DFT results

W₂SSe₃ (P3m1, #156), neutral S_Se center (site 3 of 3), 24-atom cell, μi = μi(pure element) by PBE+D3(BJ) => defect formation enthalpy ΔHf -0.6 eV